Computed values

According to SevenNet-l3i5 (machine-learned potential), monoclinic SrZrGe₂O₇ in C2 (remark: without LO-TO splitting) has a highest-frequency Γ mode without LO–TO splitting of 818 cm⁻¹. According to PET-MAD-S 1.6 (machine-learned potential), tetragonal HgSn₄Se₅ (mercury tin selenide) in I4/m has an enthalpy of formation of -0.36 eV atom⁻¹. At the r²SCAN level, trigonal CdZn₅Te₆ (cadmium zinc telluride) in P3m1 shows an enthalpy of formation of -0.55 eV atom⁻¹. At the BLYP level, In2PbBi2 in C2/m (remark: doubtful: it includes the strain energy of another functional's geometry) shows an enthalpy of formation of 0.16 eV atom⁻¹. According to PBEsol, BeZnSeTe in Pmm2 (+2.4% uniaxial strain along [001]) has an average volume per atom of 22.4 Å3/atom. According to r²SCAN, orthorhombic BaAg₂HfSe₄ (barium silver hafnium selenide) in I222 has a Debye temperature from elastic wave velocities of 146.5 K. At the SevenNet-l3i5+D3(BJ) (machine-learned potential) level, trigonal GeGaSbSe in P3m1 shows an average volume per atom of 26.3 Å3/atom. At the LDA level, tetragonal VGeSi in I4mm (lattice fixed to that of WGeSi) shows a density of states within about 0.2 eV of the Fermi energy of 0.442 states/eV per atom and an average Fermi velocity of 4.772 10⁵ m/s. At the PET-OMAD-S (machine-learned potential) level, trigonal In₄Al₂PAs₅ in P3m1 shows an enthalpy of formation of -0.25 eV atom⁻¹. At the r2SCAN+D3(BJ) level, orthorhombic ordered ZnS₀.₂₅Te₀.₇₅ in Amm2 shows an average volume per atom of 25.7 Å3/atom. According to HSE06, orthorhombic intermetallic PtCu₂Al in Pmm2 (remark: doubtful: it includes the strain energy of another functional's geometry) has an enthalpy of formation of -0.51 eV atom⁻¹. At the PBEsol level, cubic Li₄Ta₃NbO₁₂ (lithium tantalum niobium oxide) in Im3̄m (remark: doubtful) shows a hole eff. mass (directional harmonic avg.) of 1.636 m₀. According to HSE06, MgSnO2 in I4mm has a calculated band gap Eg of 2.93 eV. At the PET-OMat-S (machine-learned potential) level, trigonal AlPbP (aluminum lead phosphide) in P3m1 shows an enthalpy of formation of -0.23 eV atom⁻¹. According to PBEsol, cubic Na₃TeF in Pm3̄m (-0.8% isotropic strain within the (001) plane) has an average volume per atom of 20.1 Å3/atom. At the PBEsol level, tetragonal CoCu₂SiSe₄ in I4̄2m (remark: not the ground state) shows an average volume per atom of 20.0 Å3/atom.